Calculated properties

At the DFT (LDA) level, NiAgPb4 (P4/mmm) shows a volume of 24 Å³/atom.
According to DFT (PBEsol), Ti2Au3 (P4/nmm) has a volume of 16 Å³/atom.
At the GFN1-xTB (tight binding) level, GaAlAs2 (P3m1) (+1% biaxial strain in the (0001) plane) shows a volume of 23 Å³/atom.
At the vdW-DF3-opt1 level, TeBiI (P3m1) shows a volume of 37 Å³/atom.
According to r²SCAN+D3(BJ), Ba4AgAs (P2/m) has a volume of 51 Å³/atom.
According to SevenNet-l3i5 (machine-learned potential), SrLa2ZnO5 (I4/mcm) has a volume of 15 Å³/atom.
According to hybrid DFT (HSE06), CoPtNi2GeSi (P4mm) has a volume of 12 Å³/atom.
At the PET-OMat-S (machine-learned potential) level, InAg2Bi (Pm) (at 8 GPa) (remark: doubtful: it relaxed to a cell whose proportions differ from the given one's by over 8%) shows a volume of 21 Å³/atom.
At the BLYP level, CoAgTe4 (P2/m) (at 1 GPa) shows a volume of 28 Å³/atom.
According to MACE-MPA-0 (machine-learned potential), Ba4AsCl5 (Immm) has a volume of 37 Å³/atom.
At the rev-vdW-DF2 level, PtPbSeTe (Amm2) shows a volume of 26 Å³/atom.
According to DFT (PBEsol), NaBrF2 (P63/mmc) (at 16 GPa) has a volume of 14 Å³/atom.
At the hybrid DFT (HSE06) level, Sn2Si3 (Imm2) (at 4.5 GPa) shows a volume of 24 Å³/atom.
According to WC, MgYGaGe2 (P3m1) has a volume of 21 Å³/atom.
At the DFT (PBEsol) level, Zr4AgCu (Cmmm) shows a volume of 20 Å³/atom.
According to PET-MAD-S 1.6 (machine-learned potential), Cu2Al2S3Te (C2) (+2.25% biaxial strain in the (100) plane) has a volume of 21 Å³/atom.